Computed values

r2SCAN meta-GGA gives MnV2Si6 (C222) a shear modulus of 161 GPa and a Young modulus of 373 GPa. r2SCAN meta-GGA gives beta-GaO2H (Pmn21) a shear modulus of 101 GPa and a Young modulus of 249 GPa.